Within r²SCAN+rVV10 on r²SCAN geometries, Mg interstitial in a-Si3N4 (defect charge 0, energetically preferred site of each cell, arithmetic mean over cells) (remark: not checked against measurements; a learned potential made the glass; the guest binds to a flaw of the glass in some cells) is found to have a solution energy (against bulk Mg) of -1.28 eV and a solution energy (against a free Mg atom) of -3.09 eV.
Ir interstitial in a-HfO2 (charge -1, Fermi level at the gap centre, ⟨lowest-energy site⟩ averaged over the simulation cells) was studied in PBEsol on r²SCAN geometries (remark: not checked against measurements; a learned potential made the glass; the glass settled further in some cells), where its solution energy (against bulk Ir) equals 3.80 eV and its solution energy (against a free Ir atom) equals -4.58 eV.
Ir interstitial in a-Si3N4 (charge +1, Fermi level at the gap centre, ⟨lowest-energy site⟩ averaged over the simulation cells) was studied in DD-PBE0 on r²SCAN geometries (remark: not checked against measurements; a learned potential made the glass; the guest binds to a flaw of the glass in some cells), where its solution energy (against a free Ir atom) equals -4.00 eV.
One H2O molecule in Si27C18O45H54 model of organosilicate glass (SiCOH) with a methyl-to-silicon ratio of 2:3 (lowest-energy site in one cell, centered 2.63 Å from the nearest atom of the pristine glass, shortest contact H–O 2.05 Å) was studied in rev-vdW-DF2 on r²SCAN+rVV10 geometries (remark: not checked against measurements; the glass is a bond-switching model), where its solution energy (from the free gas, negative if bound) equals -0.51 eV.
One N2 molecule in amorphous SiO2 of ordinary density, built by bond switching (at one cell's lowest site, centred 3.06 Å from the nearest atom of the undisturbed glass, closest contact N to O 2.94 Å) was studied in rev-vdW-DF2 on r²SCAN+rVV10 geometries (remark: not checked against measurements; the glass is a bond-switching model), where its solution energy (from the free gas, negative if bound) equals -0.24 eV.
Interstitial O in TiSi2 (space group Fddd) (most stable site, O taken from O2 gas) was studied in r²SCAN+rVV10 on rescaled r²SCAN geometries (remark: not checked against measurements), where its solution energy (without zero-point energy) equals -1.14 eV and its solution energy (with zero-point energy from r2SCAN) equals -1.11 eV.
Ge substituting for Ta (Ge_Ta) in TaSi2 (space group P6222, No. 180) (chemical potentials bounded by the elemental phases or spontaneous vacancy formation, competing compounds not considered) was studied in PBEsol on r²SCAN geometries (remark: not checked against measurements), where its solution energy (Ta-rich, Ge from bulk Ge) equals 4.59 eV and its solution energy (Si-rich, Ge from bulk Ge) equals 2.85 eV.
Within r2SCAN, Co on N's site in VN (space group P-6m2) (rich limits set by the pure elements or spontaneous vacancies, ignoring other compounds) (remark: not checked against measurements) is found to have a solution energy (V-rich, Co from bulk Co) of 5.14 eV and a solution energy (N-rich, Co from bulk Co) of 7.85 eV.
Within r2SCAN, one extra Ge atom in 7% F fluorosilicate glass (SiOF) (defect charge 0, energetically preferred site of each cell, arithmetic mean over cells) (remark: not checked against measurements; the glass is a bond-switching model) is found to have a solution energy (against bulk Ge) of 3.03 eV and a solution energy (against a free Ge atom) of -0.85 eV.
One He atom in phosphosilicate glass with one P to eight Si (modelled as Si32P4O74) (at one cell's lowest site, centred 3.04 Å from the nearest atom of the undisturbed glass, closest contact He to O 3.05 Å) was studied in r²SCAN on r²SCAN+rVV10 geometries (remark: not checked against measurements; the glass is a bond-switching model), where its solution energy (from the free gas, negative if bound) equals 0.00 eV.
Ge interstitial in a-Al2O3 (charge +3, Fermi level at the gap centre, ⟨lowest-energy site⟩ averaged over the simulation cells) was studied in HSE06 on r²SCAN geometries (remark: not checked against measurements; a learned potential made the glass), where its solution energy (against a free Ge atom) equals -1.17 eV.
Mo substituting for Al (Mo_Al) in AlRu (space group Pm-3m, No. 221) was studied in PBEsol on r²SCAN geometries (remark: not checked against measurements), where its solution energy (against bulk Mo and bulk Al) equals 0.64 eV.